Calculated properties

harmonic transition-state theory on rev-vdW-DF2 predicts that the reaction Co(iPr-amd)2* → Co(CH3CH(CH3)NC(CH3)NC(CH3)CH3)(iPr-amd)* + H* on Co/Si-terminated CoSi(100) precovered with 1.9 N(CH3)2 per nm² (1.56 nm² cell, iPr-amd: N,N'-diisopropylacetamidinate) (remark: this method missed its lab check on clean surfaces' barriers; close to its periodic image, so may depend on the cell's size; the barrier may be far too high, as the path may not begin at the reactant's lowest pose; may be too fast, as any rise to the separated fragments isn't counted) has a log10(kf/s⁻¹) at 200 °C of -6.2, a log10(kf/s⁻¹) at 300 °C of -2.9 and a log10(kf/s⁻¹) at 400 °C of -0.5. PBE0-D3(BJ) on r²SCAN+rVV10 geometries gives one He atom in Sc2O3 glass (lowest-energy interstitial site of one cell, centre 2.48 Å from the nearest pristine host atom, shortest contact with the host He···Sc 2.49 Å) (remark: not checked against measurements; a learned potential made the glass) an E(host + dissolved gas) − E(host) − E(free gas) of 0.23 eV. a mean-field microkinetic model on rev-vdW-DF2 (worse than guessing on published processes) gives thermal ALD of W on W(110) from WBr5, then H2O (doses: 10 Pa for 2 s then 100 Pa for 10 s, with 5 s purges) (remark: this model missed its lab check; saturation is unsure, as dense layers rebuild the surface; no growth of W, with solid W17O47 favoured; that may be false, as this functional puts deposition too far uphill) a net GPC (W, 200 °C) of 0.00 atoms/nm², a net GPC (W, 300 °C) of 0.00 atoms/nm² and a net GPC (W, 400 °C) of 0.00 atoms/nm². HSE06 on r²SCAN geometries gives AlSb:Te (F-43m, [Te] = 1.1×10²¹ cm⁻³, 6.25% of the Sb sublattice) (non-SOC calculation, ordered array of charge-neutral dopants, undoped r2SCAN+rVV10 cell parameters) (remark: this method missed its lab check) an electron optical mass (pristine host, rigid-band model, same carrier concentration) of 0.386 m₀ and an unscreened plasmon energy of the undoped host at matched electron density in the rigid-band approximation (RBA) of 1.96 eV. LAK on r²SCAN geometries predicts that an O atom (bonded to 2 Ga and 1 Zn; 2.76 Å from the defect) at an O vacancy holding two H (charge 0; as two H on metals; the missing O was bonded to 3 Ga; nearest metals Ga at 1.7 Å, Ga at 1.9 Å, Ga at 2.0 Å, Ga at 3.2 Å and Zn at 3.2 Å) in amorphous GaZnO_x (Ga/Zn = 5/1) (remark: such values missed their lab check; a learned potential made the glass; includes a lasting rearrangement of the glass) has a ¹⁷O QCC (C_Q) of 5.11 MHz. RPBE predicts that a vacancy on the Al sublattice next to a C interstitial defect in Al8Mo3 intermetallic in C2/m, No. 12 (Al(4i) vacancy, first neighbor Al at 2.68 Å, β = 101°) (remark: not checked against measurements; it's magnetic in only some functionals) has a defect formation energy relative to the lowest-energy C site at the Al-rich limit where a native defect becomes spontaneous of 1.64 eV, a defect formation energy relative to the lowest-energy C site at the Mo-rich limit where a native defect becomes spontaneous of 0.75 eV and a ΔEf relative to the most stable C site (midpoint chemical potentials) of 1.20 eV. LAK on r²SCAN geometries predicts that an O atom (bonded to 3 In and 1 Ga; 2.35 Å from the defect) at interstitial H (charge -1; as a hydroxyl; nearest metals In at 2.6 Å, In at 2.7 Å, In at 2.7 Å, In at 2.8 Å and In at 2.9 Å) in amorphous In-Ga-Zn oxide (In:Ga:Zn = 2:3:1) (remark: such values missed their lab check; a learned potential made the glass; it may ionize in a larger cell; metals trap two of the electrons, and in HSE06 such forms are almost never as stable as charge +1; includes a lasting rearrangement of the glass) has a ¹⁷O QCC (C_Q) of 2.74 MHz. r2SCAN predicts that interstitial C at the asymmetric 35.4° grain boundary (1 -4 1)/(-11 -4 5) (Σ27) in fcc Ir (site ranked 76 of 148 from the most stable by a learned potential, 1.06 solute atoms per nm²) (remark: not checked against measurements; the solute changed the boundary's structure) has an energy of segregation from the most favorable bulk Ir site (negative for exothermic segregation) of -0.73 eV. HSE06 predicts that Ga vacancy (V_Ga) near the heterojunction of pseudomorphic Al0.25Ga0.75N with GaN(0001) (4.2 Å into Al0.25Ga0.75N from interface 1, Ga-face (0001) GaN against Al0.25Ga0.75N, site bonded to 4 N) (remark: one site in one model) has a spin-only total magnetic moment of the supercell, charge state 0 of 3 μB, a shortest N-N distance across the vacancy in charge state 0 of 3.48 Å and a largest atomic Hirshfeld spin population, on N, charge state 0 of 0.62 μB. G₀W₀@r²SCAN + r²SCAN relaxation energies predicts that a Pb substitutional on Nb in B-diniobium pentoxide in C2/c, No. 15 (remark: spin-orbit coupling matters here, and is left out; the host's gap is unsure; not converged with the cell's size; not checked against measurements) has a (3-/-) CTL above the VBM of 3.09 eV. r²SCAN+rVV10 gives the band of the antisymmetric Al-C stretch of CH3 bonded to Al (mixed with the rock of CH3 bonded to Al; the higher in wavenumber of 2 such; 2 modes per cell) at the reacting site after the step O-SiMe3* + Al2Me6 → O-Al2Me5* + SiMe4 (earlier: SiMe3(NMe2) binds at O-H and loses NMe2 as HNMe2) on hydroxylated α-Al2O3(0001) surface with 15.3 bridging OH groups per nm² (supercell cross-section 1.4 nm²) (remark: the product may have lower forms) an average length of the bonds undergoing the stretching vibration of 1.969 Å, a longitudinal interatomic force constant (Cartesian IFC) of the bond of 11.5 eV/Å² and a participation of the named motion in the band of 33 %. r2SCAN gives heavily As-doped diamond (Fd-3m, doping concentration 5.5 × 10²¹ cm⁻³, 3.12% of C lattice sites) (regularly spaced neutral dopants, constrained to the pristine r2SCAN cell) a mean lattice strain Δa/a on cell relaxation of 2.253 % and a dopant-induced linear strain normalized to dopant density of 4.06 Å3. HSE06 on r²SCAN geometries gives an In atom (neighbours O at 2.08, 2.12, 2.15, 2.20 and 2.43 Å; nearest metal Ga at 3.12 Å; 2.33 Å from the defect) at an O vacancy with one H 2.6 Å away (charge 0; as H on metal; the missing O was bonded to 2 In and 1 Ga; the metals nearest to the vacant site are Ga at 1.9 Å, In at 2.3 Å, In at 2.3 Å, Ga at 3.0 Å and In at 3.4 Å) in amorphous InGaO_x (In/Ga = 3/1) (remark: a learned potential made the glass; this form is never the stable one in HSE06) a s-orbital spin population in the atom's PAW sphere of 0.008 electrons, a l = 1 projected spin population in the atom's PAW augmentation sphere of 0.006 electrons and a d component of the site-projected spin magnetisation (PAW sphere) of 0.003 electrons. rev-vdW-DF2 predicts that an ordered monolayer of the aminosilane C12H29NSi (O-H* + R-SiMe2(NMe2) → O-SiMe2R* + HNMe2, R = octyl) on hydroxylated rutile SnO2(110), with 4.7 terminal OH and 4.7 bridging OH per nm² (remark: not checked against measurements; sensitive to the slab's thickness; a small difference, which magnifies errors) has an energy change per molecule added on taking the packing density from 2.33 to 3.11 per nm² (negative if energy is released) of 0.8 eV. r²SCAN on HSE06 geometries predicts that a Cr substitutional on Mg in magnesium monoxide (charge +2, spin 1, about C2h symmetry, nucleus: O with 6 Mg at 2.09 to 2.12 Å, 3.62 Å from the atom with the most spin, mean of 4 alike) (remark: in a test radical the isotropic part was over 25% off the all-electron value) has a ¹⁷O isotropic hyperfine coupling constant of -0.11 MHz and a ¹⁷O anisotropic hfi parameter (A∥ − a)/2 of -0.17 MHz. binary-encounter-Bethe (BEB) theory on G0W0 levels//ωB97X-D3(BJ) gives gaseous InH2(NHMe) (name: dihydrido(methylamido)indium) (remark: not checked against measurements) a total ionization cross section at an incident electron energy of 70 eV of 11.2 Å², a total ionization cross section at an incident electron energy of 100 eV of 10.9 Å², a total ionization cross section at an incident electron energy of 200 eV of 8.81 Å², a total ionization cross section at an incident electron energy of 500 eV of 5.32 Å² and a total ionization cross section at an incident electron energy of 1000 eV of 3.28 Å². r²SCAN+rVV10 with PBEsol's Born charges and ε∞ gives perovskite SrHfO3 with 2 substitutional Bi_Sr and 1 V_Sr in 8 formula units (most favorable arrangement found, cell and ions relaxed, space group Pm, pseudo-cubic axes with a ≤ b ≤ c, monodomain fixed-strain response at 0 K) (remark: not checked against measurements; the cell is polar, so this may be a frozen ferroelectric's response) a secant permittivity along a between ±1 MV/cm of 40.5, a polarization change ΔP along a under an applied field of 1 MV/cm of 3.50 μC/cm2 and an energy storage density at 1 MV/cm along the a axis of 1.75 J/cm³. r2SCAN predicts that an additional H atom in a-TaC (in one cell, at the highest saddle of the easiest endless path, with nearby atoms C 1.41, Ta 1.94, Ta 1.95, Ta 2.36 Å away) (remark: a learned potential made the glass) has a H Bader charge of -0.24 e, an est. partial vol. of H of 3.7 Å3 and a greatest distance moved by a host atom (one of the carbon atoms) of 0.46 Å. r2SCAN gives an O atom (bonded to 4 In; 2.84 Å from the defect) at interstitial H (charge -1; as a hydroxyl; nearest metals In at 2.6 Å, In at 2.6 Å, In at 2.8 Å, In at 2.9 Å and Zn at 2.9 Å) in amorphous multicomponent oxide with In, Ga and Zn cations in a mole ratio of 10:1:1 (remark: not checked against measurements; a learned potential made the glass; metals trap two of the electrons, and in HSE06 such forms are almost never as stable as charge +1; includes a lasting rearrangement of the glass; without the cell's charged background, about 0.2 eV higher per unit of positive charge; with the core hole its sign may differ) an initial-state O 1s core-level binding energy shift relative to the O average in the defect-free film of -0.25 eV and an initial-state ΔBE(O 1s) vs. the same atom without the defect of -0.48 eV. G0W0@ωB97X-D3(BJ)//ωB97X-D3(BJ) gives gaseous Te(OH)(OMe) (name: hydroxo(methoxo)tellurium) (remark: not checked against measurements) a binding energy of occupied level 8, counted from the highest, with levels of like energy grouped of 16.7 eV, a binding energy of occupied level 9, counted from the highest, with levels of like energy grouped of 20.0 eV, a binding energy of occupied level 10, counted from the highest, with levels of like energy grouped of 22.5 eV and a binding energy of occupied level 11, counted from the highest, with levels of like energy grouped of 31.0 eV. HSE06 gives a Sr substitutional on La next to a Hf substitutional on La in A-type lanthanum sesquioxide (charge +1, spin 1/2, about C1 symmetry, nucleus: La with 7 O at 2.34 to 2.80 Å, 2.8 Å from the atom with the most spin) (remark: a lower, rearranged state exists; the isotropic part lacks core polarization) an isotropic HFCC for lanthanum-139 of -20.3 MHz and an anisotropic ¹³⁹La hyperfine coupling constant b (A∥ = a + 2b) of -1.19 MHz. rev-vdW-DF2 gives the band of the N-H stretch of weakly hydrogen-bonded NH bonded to Hf and Si (one mode per cell) at the reacting site before the step N-Hf(NH2)(NEtMe)2* + NH3 → N-Hf(NH2)2(NEtMe)* + HNEtMe (earlier: Hf(NEtMe)4 binds at N-H and loses NEtMe as HNEtMe, then NH3 replaces the grafted group's NEtMe with NH2, releasing HNEtMe) on (0001) surface of β-Si3N4 bearing 6.0 NH2 and 6.0 NH per square nanometer (supercell cross-section 1.5 nm²) an average length of the bonds undergoing the stretching vibration of 1.024 Å. r2SCAN gives an O atom (bonded to 3 In; 3.06 Å from the defect) at an O vacancy with one H 2.4 Å away (charge -1; as H on metal; the missing O was bonded to 1 In and 3 Zn; the metals nearest to the vacant site are In at 1.7 Å, Zn at 1.8 Å, Zn at 2.0 Å, Zn at 2.3 Å and In at 3.3 Å) in amorphous InZnO_x (In/Zn = 1/3) (remark: not checked against measurements; a learned potential made the glass; it may ionize in a larger cell; metals trap two of the electrons, and in HSE06 such forms are almost never as stable as charge +1; without the cell's charged background, about 0.2 eV higher per unit of positive charge; with the core hole its sign may differ) an initial-state O 1s core-level binding energy shift relative to the O average in the defect-free film of -0.28 eV and an initial-state ΔBE(O 1s) vs. the same atom without the defect of 0.03 eV. rev-vdW-DF2 gives solid Al(C8H11N2)2(Me) (C8H11N2 has SMILES CC(C)N=Cc1ccc[n-]1) (molecular solid, P21/c, 8 f.u. per primitive cell) (remark: this method missed its lab check on differences between like compounds; this functional's sublimation energies depend on the pseudopotentials) a sublimation energy excluding zero-point and thermal contributions of 135.7 kJ mol⁻¹, a sublimation enthalpy at 298 K from the static energy with a −2RT correction of 130.8 kJ mol⁻¹, an intermolecular cohesive energy (molecules fixed in their crystal conformation) of 140.9 kJ mol⁻¹ and an energy of the gas-phase optimised molecule relative to the isolated molecule in its crystal conformation of -5.2 kJ mol⁻¹. r2SCAN gives Ru substituting for Ni at the coincidence interface of Si-terminated NiSi2(111) with O-terminated α-quartz SiO2(0001) (substituting for Ni 2.3 Å from the interface plane, one solute atom per 0.88 nm², matched at 7:4 surface cells, rotated by 19.1°, SiO2 strained by 2.4% and 2.4%) (remark: not checked against measurements; an idealized interface, with no sites tried inside the SiO2; the partner has distorted) an impurity segregation energy with respect to a substitutional lattice site in bulk NiSi2 (negative if bound) of 0.60 eV. r2SCAN gives platinum impurity atoms dissolved in columbium carbide in Fm-3m, No. 225 (chemical potentials bounded by the elemental phases or spontaneous vacancy formation, competing compounds not considered) (remark: not checked against measurements; this route is in doubt) a Nb-rich equilibrium activation enthalpy of interstitial diffusion, with its most stable site as the zero of energy of 7.00 eV and a C-rich equilibrium activation enthalpy of interstitial diffusion, with its most stable site as the zero of energy of 6.94 eV. r²SCAN ΔSCF on r²SCAN+rVV10 geometries gives a surface O atom (bonded to 2 Hf, and to Hf of the adsorbate; 0.1 Å below the adsorbate-free surface's top heavy atom; one of 2 alike) beside the adsorbed product of the step O-H* + O-Hf(C5H5)(NMe2)2* → (O)2Hf(C5H5)(NMe2)* + HNMe2 (earlier: HfCp(NMe2)3 binds at O-H and loses NMe2 as HNMe2) on hydroxylated monoclinic HfO2(001), with 7.6 bridging OH per nm² (coverage 0.95 per nm²) (remark: its lab check passed, but had no case like this; the product may have lower forms) a binding energy Eb of the oxygen 1s level with respect to the vacuum level of the surface without adsorbates (calibrated to one measured line) of 534.99 eV, an O 1s binding energy shift relative to the substrate peak of -0.31 eV, an initial-state contribution to the substrate-referenced oxygen 1s binding-energy shift of -0.38 eV and a core-hole screening contribution to the O 1s BE shift relative to the substrate signal of 0.07 eV. HSE06 gives an O atom (bonded to 3 Al at 1.75 to 1.89 Å; 1.9 Å from the defect's centre; 3.0 Å into the amorphous Al2O3 from the interface at the Ga face (0001) of Al0.25Ga0.75N) at an O vacancy (charge +2; 2.7 Å into the amorphous Al2O3 from the interface at the Ga face (0001) of Al0.25Ga0.75N) in a stack of Al2O3 on Al0.25Ga0.75N(0001) (remark: one small model of the interface; the glass has partly ordered) a ground-state intrinsic atomic orbital charge q_IAO of O of -0.89 e. PBEsol predicts that indium cluster (n = 6) on a bare TaN(100) substrate in the distorted cubic phase (not reacted with the substrate) (remark: the same calculation in r2SCAN+rVV10 missed its lab check; a soft, vacancy-free slab, unlike the real crystal) has an E_upright/heaped − E_flat of 0.52 eV. r²SCAN ΔSCF on r²SCAN+rVV10 geometries predicts that a C atom (bonded to O and Ni) of intact adsorbed Ni(CO)4 on NiSi(010) (clean surface, Pnma indexing, b = shortest axis) (at a coverage of 0.89/nm²) (remark: its lab check passed, but had no case like this; the thin slab distorts; the surface is metastable, as it has a lower form; partly dissociated, with a bond stretched by over 18%; at best metastable, as a reacted form is lower) has a C 1s core-level binding energy (CLBE, Fermi-level reference, aligned to one measured peak) of 286.40 eV. r2SCAN predicts that Ti at the coincidence interface of Rh(111) with bcc Ta(110) (one solute atom per 0.75 nm², matched at 6:5 surface cells, rotated by 19.5°, Ta strained by -0.4% and -2.4%) (remark: not checked against measurements; an idealized interface, with no sites tried inside the Ta; the host has moments that may be an artifact; the conductor would break within itself first) has an E(solute on Ta fracture surface) − E(substitutional solute in bulk Rh) of 3.00 eV. r²SCAN+rVV10 gives the band of the bend of OH bonded to Ga (mixed with the rock of CH3 bonded to Si; the lower in wavenumber of 2 such; 2 modes per cell) at the reacting site after the step O-H* + SiMe3(NMe2) → O-SiMe3* + HNMe2 on GaAs(110), with one OH on each top Ga and one H on each top As (1.4 nm² cell) (remark: the product may have lower forms) a harmonic frequency ω of the band's lowest-frequency mode of 833 1/cm and a highest harmonic frequency in the band of 841 1/cm.